- Cs$_2$Tl$_3$Br$_5$ (C2/m): DFT (PBEsol) electron band mass 0.79 m₀
- NbW$_3$ (110) (Fm$\bar{3}$m), 9.0 Å slab: DFT (PBEsol) electronic DOS in a window of about ±0.2 eV centered on the Fermi energy 0.698 states/eV per atom
- Ca$_3$Pd$_9$B$_2$Sn (P$\bar{3}$m1), point defect Cd$_{Ca}$ (12-fold site), 1/6 substitution: DFT (r2SCAN) a 5.810 Å, cell length c 9.063 Å, average bond length at the dopant site (12 nearest neighbors) 2.905 Å, atomic volume change ΔΩ/Ω$_0$ -0.904 %
- Si4CGe3 (Pmm2), B substituting for C, 1 in 4: hybrid DFT (HSE06) computed ε(lowest unoccupied) − ε(highest occupied) 0.000 eV
- BiIn$_2$SbTe$_6$ (Pm), atomically thin sheet, layer number N = 1: r2SCAN+D4 (remark: doubtful) CBM depth below vacuum 4.6 eV
- MnFeSi (10$\bar{1}$0) (P$\bar{6}$2m), 21.8 Å slab: hybrid DFT (HSE06) electronic DOS in a window of about ±0.2 eV centered on the Fermi energy 0.257 states/eV per atom, electron spin polarization in an energy window around E$_F$ -36.15 %, maximum local spin moment 3.840 Bohr magnetons
- ScSi$_2$TaO$_8$ (I$\bar{4}$m2): mBJ electron band mass 2.83 m₀
- BaAl$_2$S$_4$ (P4/nbm), neutral point defect Vac$_{Al}$ (site 1 of 2), 28-atom host supercell, chemical potentials taken from the elemental phases: DFT (PBEsol) formation energy 5.7 eV
- LaV6Sn6 (P6/mmm), (10-11) surface, 8.4 Å film: hybrid DFT (HSE06) work function Φ 4.5 eV
- SrAu$_2$In (R$\bar{3}$m), point defect Cd$_{In}$, 1/8 substitution: DFT (r2SCAN) electronic DOS in a window of about ±0.4 eV centered on the Fermi energy 0.439 states/eV per atom
- YPt2Zn (P4/mmm), neutral Pt-on-Zn antisite, 32-atom cell, from the pure elements: DFT (r2SCAN) (remark: doubtful: it includes the strain energy of another functional's geometry) formation energy 0.2 eV
- Ti$_2$Rh (001) (I4/mmm), 19.4 Å slab: optB86b-vdW (remark: doubtful: it includes the strain energy of another functional's geometry) E$_{surf}$ 2.9 J/m2
- Ag9Cu (Pmmm), (110) surface, 9.3 Å film: DFT (r2SCAN) (remark: doubtful) electronic DOS in a window of about ±0.2 eV centered on the Fermi energy 0.398 states/eV per atom
- HfTiSi$_4$ (100) (Pmma), 9.0 Å slab: N12 (remark: doubtful: it includes the strain energy of another functional's geometry) E$_{surf}$ 2.1 J/m2
- ZrRu$_2$Sn (P4/mmm), neutral point defect Vac$_{Sn}$, 32-atom host supercell, chemical potentials taken from the elemental phases: DFT (r2SCAN) (remark: doubtful) formation energy 3.9 eV
- CaRuPd$_2$Ga$_4$ (R$\bar{3}$m), neutral point defect Vac$_{Ca}$, 32-atom host supercell, chemical potentials taken from the elemental phases: DFT (r2SCAN) formation energy 3.1 eV